Calculations on Pb₈C₅Ge₃ [Pm, monoclinic] (at 10 GPa) with RPBE yield a DOS near EF (about ±0.4 eV) of 0.329 states/eV per atom.

With r2SCAN, we obtain for Hg₃Mg₄O₇ [R3̄m, rhombohedral] (remark: doubtful) a DOS near EF (about ±0.4 eV) of 0.048 states/eV per atom.

Calculations on Nb₂Mo₂S₇Se [P3m1, trigonal] with PBE (remark: doubtful) yield a DOS near EF (about ±0.4 eV) of 0.365 states/eV per atom.

With PBEsol, we obtain for Ni₂FeMnP₂ [Pmn2₁, orthorhombic] a DOS near EF (about ±0.4 eV) of 0.682 states/eV per atom, a degree of spin polarisation around EF of -48.19 % and a maximum site-projected spin moment of 1.798 μB.

Calculations on TiZr₂N₃ [C2/m, monoclinic] with r2SCAN yield a DOS near EF (about ±0.4 eV) of 0.347 states/eV per atom.

With r2SCAN, we obtain for ZrMo3Fe3Si6 [Cmm2] (at 20 GPa) (remark: not the ground state) a DOS near EF (about ±0.4 eV) of 0.447 states/eV per atom, a degree of spin polarisation around EF of -15.02 % and a maximum site-projected spin moment of 2.285 μB.

Calculations on K3BiNb2O9 [P4mm] with BLYP yield a DOS near EF (about ±0.4 eV) of 0.148 states/eV per atom.

Calculations on AlTa₃C₂ MAX phase with LDA (VWN) yield a DOS near EF (about ±0.4 eV) of 0.203 states/eV per atom.

With GFN1-xTB (tight binding), we obtain for W₃NbSe₈ [Imm2, orthorhombic] a DOS near EF (about ±0.4 eV) of 0.304 states/eV per atom, a polycrystalline shear modulus in the Voigt-Reuss-Hill approximation of 32.51 GPa and a VRH Young's modulus of 81.14 GPa.

Calculations on SnZnAg₂H₈ [P3m1, trigonal] with AM05 yield a DOS near EF (about ±0.4 eV) of 0.102 states/eV per atom.

With GFN1-xTB (tight binding), we obtain for ReMo₃S₈ [Imm2, orthorhombic] (-1.5% axial strain in the [100] direction) (remark: doubtful: it relaxed to a cell whose proportions differ from the given one's by over 8%) a DOS near EF (about ±0.4 eV) of 0.235 states/eV per atom, a strain-induced change in total energy of 1.353 meV/atom and a σ_uniaxial (tensile > 0) of -1.667 GPa.

With LDA, we obtain for Nb8Al2C3N3 [P-3m1] a DOS near EF (about ±0.4 eV) of 0.408 states/eV per atom.